Calculated properties

amorphous InGaZnO₄ cooled from the melt at 270 K/ps, In atom (bonded to 6 O at 2.12 to 2.44 Å), undefected host, quenched structure no. 4; HSE06 on r2SCAN geometries (remark: such values missed their lab check, which had only other elements; a learned potential made the glass); ¹¹⁵In NMR quadrupolar coupling parameter C_Q 229 MHz
amorphous In-Ga-Zn-O (In:Ga:Zn = 4:1:1), In atom (neighbours O at 2.16, 2.20, 2.20, 2.31 and 2.44 Å; H at 1.86 Å; nearest metal In at 3.09 Å; 1.86 Å from the defect) at interstitial H (charge -1; as H on metal; nearest metals In at 1.9 Å, In at 2.2 Å, In at 2.5 Å, In at 2.6 Å and Zn at 3.2 Å); HSE06 on r2SCAN geometries (remark: such values missed their lab check, which had only other elements; a learned potential made the glass; usually not the lowest form at this charge; includes a lasting rearrangement of the glass); ¹¹⁵In NMR quadrupolar coupling parameter C_Q 274 MHz; electric field gradient asymmetry parameter 0.68
amorphous In-Ga-Zn oxide (In:Ga:Zn = 2:1:1), In atom (bonded to 5 O and 1 H; to 6 O without the defect; 2.14 Å from the defect) at an O vacancy holding two H (charge 0; as two H on metals; the missing O was bonded to 3 In and 1 Zn; nearest metals In at 2.0 Å, In at 2.2 Å, In at 2.3 Å, Zn at 3.1 Å and Ga at 3.6 Å); HSE06 on r2SCAN geometries (remark: such values missed their lab check, which had only other elements; a learned potential made the glass; the sign means little, as η is near 1); ¹¹⁵In NMR quadrupolar coupling parameter C_Q 191 MHz
amorphous In-Ga-Zn-O (In:Ga:Zn = 3:1:1), In atom (bonded to 5 O; to 6 O without the defect; 2.66 Å from the defect) (the lower in coupling of 2 such) at an O vacancy (charge +2; the missing O was bonded to 4 In; nearest metals In at 2.4 Å, Ga at 2.4 Å, In at 2.6 Å, In at 2.7 Å and In at 2.7 Å); r²SCAN (remark: such values missed their lab check, which had only other elements; a learned potential made the glass; the structure isn't a minimum in HSE06); ¹¹⁵In NMR quadrupolar coupling parameter C_Q 149 MHz; electric field gradient asymmetry parameter 0.82
amorphous In2O3, In atom (bonded to 6 O; 2.54 Å from the defect) at interstitial H (charge -1; as H on metal; nearest metals In at 1.8 Å, In at 2.3 Å, In at 2.5 Å, In at 2.5 Å and In at 3.2 Å); HSE06 on r2SCAN geometries (remark: such values missed their lab check, which had only other elements; a learned potential made the glass; usually not the lowest form at this charge); ¹¹⁵In NMR quadrupolar coupling parameter C_Q 210 MHz
amorphous In-Ga-Zn oxide (In:Ga:Zn = 10:1:1), In atom (bonded to 5 O; 3.61 Å from the defect) at an O vacancy (charge 0; the missing O was bonded to 2 In and 1 Ga; nearest metals In at 1.7 Å, In at 1.8 Å, Ga at 2.2 Å, In at 3.6 Å and Zn at 3.8 Å); LAK on r2SCAN geometries (remark: such values missed their lab check, which had only other elements; a learned potential made the glass; it may ionize in a larger cell); ¹¹⁵In NMR quadrupolar coupling parameter C_Q -127 MHz
amorphous indium gallium oxide with an atomic In:Ga ratio of 3:1, In atom (bonded to 5 O; 3.02 Å from the defect) at an O vacancy holding two H (charge 0; as two H on metals; the missing O was bonded to 1 In and 2 Ga; nearest metals Ga at 1.9 Å, Ga at 2.0 Å, In at 2.3 Å, In at 3.2 Å and Ga at 3.2 Å); r²SCAN (remark: such values missed their lab check, which had only other elements; a learned potential made the glass; the sign means little, as η is near 1); ¹¹⁵In NMR quadrupolar coupling parameter C_Q 188 MHz; electric field gradient asymmetry parameter 0.93
amorphous In-Ga-Zn-O (In:Ga:Zn = 1:1:2), In atom (bonded to 6 O; 2.80 Å from the defect) at interstitial H (charge +1; as a hydroxyl; nearest metals Zn at 2.3 Å, In at 2.6 Å, In at 2.8 Å, Ga at 2.8 Å and Zn at 3.3 Å); LAK on r2SCAN geometries (remark: such values missed their lab check, which had only other elements; a learned potential made the glass); ¹¹⁵In NMR quadrupolar coupling parameter C_Q 295 MHz
amorphous In-Ga-Zn oxide (In:Ga:Zn = 5:1:3), In atom (bonded to 6 O; to 5 O without the defect; 3.84 Å from the defect) at an O vacancy (charge 0; the missing O was bonded to 4 In; nearest metals In at 1.7 Å, In at 1.9 Å, In at 2.1 Å, In at 2.6 Å and Zn at 3.2 Å); HSE06 on r2SCAN geometries (remark: such values missed their lab check, which had only other elements; a learned potential made the glass; it may ionize in a larger cell); ¹¹⁵In NMR quadrupolar coupling parameter C_Q -170 MHz